{"formula": "amorphous In-Ga oxide (In:Ga = 1:2)", "case": "O atom (neighbours Ga at 1.86 Å (which has 4 O), Ga at 1.86 Å (4 O), In at 2.19 Å (5 O); 3.72 Å from the defect) at an O vacancy (charge 0; the missing O was bonded to 1 In and 2 Ga; nearest metals Ga at 1.6 Å, In at 1.7 Å, Ga at 1.9 Å, Ga at 3.0 Å and Ga at 3.4 Å), 1 eV broadening, energy scale calibrated to ZnO's measured peak", "xc": "LAK with a full core hole on r2SCAN geometries", "remark": "such values missed their lab check; a learned potential made the glass", "O K-edge absorption threshold (taken at a cross-section of 0.25 Mb) [eV]": 532.27, "centroid energy of the O K-edge absorption spectrum between 528 and 548 eV [eV]": 538.73, "O K-edge XANES peak energy (peak 1 of 4) [eV]": 533.6, "O K-edge photoabsorption peak location (no. 2 of 4) [eV]": 537.6, "oxygen K-edge NEXAFS peak position (3rd peak out of 4) [eV]": 541.7, "O K-edge XAS peak position (4th of 4 peaks) [eV]": 545.8}
{"formula": "amorphous mixed oxide of indium, gallium and zinc in the atomic proportions 5:1:6", "case": "O atom (neighbours Zn at 1.90 Å (which has 3 O), Zn at 1.91 Å (3 O), Zn at 1.98 Å (5 O), In at 2.23 Å (5 O); 3.08 Å from the defect) at an O vacancy (charge +2; the missing O was bonded to 4 Zn; nearest metals Zn at 2.5 Å, Zn at 2.6 Å, Zn at 2.6 Å, Zn at 2.9 Å and Zn at 3.0 Å), 1 eV broadening, energy scale calibrated to ZnO's measured peak", "xc": "r2SCAN with half a core hole", "remark": "such values missed their lab check; a learned potential made the glass", "O K-edge absorption threshold (taken at a cross-section of 0.25 Mb) [eV]": 531.48, "centroid energy of the O K-edge absorption spectrum between 528 and 548 eV [eV]": 539.19, "O K-edge XANES peak energy (peak 1 of 4) [eV]": 532.8, "O K-edge photoabsorption peak location (no. 2 of 4) [eV]": 537.1, "oxygen K-edge NEXAFS peak position (3rd peak out of 4) [eV]": 540.1, "O K-edge XAS peak position (4th of 4 peaks) [eV]": 544.4}
{"formula": "amorphous mixed oxide of indium, gallium and zinc in the atomic proportions 2:1:2", "case": "O atom (of those within 4 Å) whose 1s level changes most at an O vacancy (charge 0)", "xc": "LAK with a full core hole on r2SCAN geometries", "remark": "such values missed their lab check; a learned potential made the glass; some sites may ionize in a larger cell; some sites include a lasting rearrangement of the glass", "O K-edge XAS onset energy averaged over 27 sites (at a cross section of 0.25 Mb, broadened by 1 eV, aligned to the experimental ZnO peak) [eV]": 531.80, "minimum O K-edge absorption onset over 27 sites (cross-section threshold 0.25 Mb, 1 eV broadening, calibrated to the measured ZnO peak) [eV]": 530.98, "upper end of the range of oxygen K-edge onsets across 27 sites (defined at 0.25 Mb, 1 eV spectral broadening, energy axis calibrated with the measured ZnO peak) [eV]": 532.45, "standard deviation (1σ) of the O K-edge absorption onset over 27 sites [eV]": 0.46, "O K-edge onset for O bonded to 2 In + 1 Ga + 1 Zn (σ = 0.25 Mb, 1 eV broadening, calibrated to expt. ZnO peak, avg. of 5 sites) [eV]": 531.69}
{"formula": "a-GaZnO (Ga:Zn = 1:1)", "case": "O atom (of a hydroxyl; neighbours Ga at 1.89 Å (which has 4 O), Zn at 2.01 Å (4 O), Zn at 2.25 Å (4 O); H at 1.011 Å; 1.01 Å from the defect) at interstitial H (charge +1; as a hydroxyl; nearest metals Ga at 2.3 Å, Zn at 2.4 Å, Zn at 2.5 Å, Ga at 2.7 Å and Ga at 2.8 Å), 1 eV broadening, energy scale calibrated to ZnO's measured peak", "xc": "r2SCAN with a full core hole", "remark": "such values missed their lab check; a learned potential made the glass", "O K-edge absorption threshold (taken at a cross-section of 0.25 Mb) [eV]": 534.06, "centroid energy of the O K-edge absorption spectrum between 528 and 548 eV [eV]": 539.53, "O K-edge absorption peak energy (single peak) [eV]": 539.5}
{"formula": "amorphous mixed oxide of indium, gallium and zinc in the atomic proportions 2:1:3", "case": "O atom (neighbours Zn at 1.96 Å (which has 4 O), In at 2.17 Å (6 O), In at 2.20 Å (6 O), In at 2.22 Å (6 O)), defect-free, quenched sample 1, 1 eV broadening, energy scale calibrated to ZnO's measured peak", "xc": "r2SCAN with a full core hole", "remark": "such values missed their lab check; a learned potential made the glass", "O K-edge absorption threshold (taken at a cross-section of 0.25 Mb) [eV]": 531.95, "centroid energy of the O K-edge absorption spectrum between 528 and 548 eV [eV]": 538.28, "O K-edge XANES peak energy (peak 1 of 3) [eV]": 533.8, "O K-edge photoabsorption peak location (no. 2 of 3) [eV]": 539.2, "oxygen K-edge NEXAFS peak position (3rd peak out of 3) [eV]": 546.0}
{"formula": "amorphous mixed oxide of indium, gallium and zinc in the atomic proportions 3:1:1", "case": "O atom (neighbours In at 2.12 Å (which has 4 O), In at 2.13 Å (4 O), In at 2.28 Å (6 O), In at 2.40 Å (6 O); 2.31 Å from the defect) at an O vacancy (charge +2; the missing O was bonded to 2 In and 2 Zn; nearest metals Zn at 2.1 Å, In at 2.2 Å, In at 2.4 Å, Zn at 3.1 Å and In at 3.8 Å), 1 eV broadening, energy scale calibrated to ZnO's measured peak", "xc": "r2SCAN with half a core hole", "remark": "such values missed their lab check; a learned potential made the glass", "O K-edge absorption threshold (taken at a cross-section of 0.25 Mb) [eV]": 530.94, "centroid energy of the O K-edge absorption spectrum between 528 and 548 eV [eV]": 537.89, "O K-edge XANES peak energy (peak 1 of 3) [eV]": 533.5, "O K-edge photoabsorption peak location (no. 2 of 3) [eV]": 536.6, "oxygen K-edge NEXAFS peak position (3rd peak out of 3) [eV]": 538.4}
{"formula": "underdense amorphous InGaZnO4 of density 4.75 g/cm³", "case": "O atom (neighbours Ga at 1.82 Å (which has 4 O), Ga at 1.83 Å (4 O); 3.11 Å from the defect) at an O vacancy (charge 0; the missing O was bonded to 2 In, 1 Ga and 1 Zn; nearest metals Ga at 2.0 Å, Zn at 2.5 Å, In at 2.6 Å, In at 2.9 Å and Zn at 3.3 Å), 1 eV broadening, energy scale calibrated to ZnO's measured peak", "xc": "r2SCAN with a full core hole", "remark": "such values missed their lab check; a learned potential made the glass", "O K-edge absorption threshold (taken at a cross-section of 0.25 Mb) [eV]": 530.97, "centroid energy of the O K-edge absorption spectrum between 528 and 548 eV [eV]": 538.44, "O K-edge XANES peak energy (peak 1 of 2) [eV]": 535.5, "O K-edge photoabsorption peak location (no. 2 of 2) [eV]": 541.6}
{"formula": "amorphous In-Ga oxide (In:Ga = 2:1)", "case": "O atom (neighbours Ga at 1.87 Å (which has 4 O), In at 2.10 Å (6 O), In at 2.13 Å (6 O)), defect-free, quenched sample 5, rearranged to a lower form, 1 eV broadening, energy scale calibrated to ZnO's measured peak", "xc": "r2SCAN with a full core hole", "remark": "such values missed their lab check; a learned potential made the glass", "O K-edge absorption threshold (taken at a cross-section of 0.25 Mb) [eV]": 531.86, "centroid energy of the O K-edge absorption spectrum between 528 and 548 eV [eV]": 538.39, "O K-edge XANES peak energy (peak 1 of 4) [eV]": 533.7, "O K-edge photoabsorption peak location (no. 2 of 4) [eV]": 535.8, "oxygen K-edge NEXAFS peak position (3rd peak out of 4) [eV]": 537.7, "O K-edge XAS peak position (4th of 4 peaks) [eV]": 541.4}